Calculated properties

| compound | symmetry | theory | result |
|---|---|---|---|
| Co1 Ga3 Ti4 | P4/mmm, #123 | PET-OMat-S (machine-learned potential) | enthalpy of formation -0.43 eV/atom |
| Cr1 S4 V4 | I4/m, #87 | r2SCAN | average DOS within approximately ±0.2 eV of the Fermi level 0.581 states/eV per atom |